Calculated properties

According to r²SCAN, RuAl14 in P4_2/mnm, #136 has a Ru 4d partial density of states at the Fermi level per eV per Ru atom of 0.62 and an Al 3p partial density of states at the Fermi level per eV per Al atom of 0.25.